Simulation summary

Compound; Symmetry; Functional; Distance between the nearest gold and antimony atoms [angstrom]; Distance between the nearest silver and gold atoms [angstrom]; Distance between nearest gold atoms [angstrom]
tetragonal Ag2Au8Sb; #123; DFT-r2SCAN; 2.88; 2.89; 2.89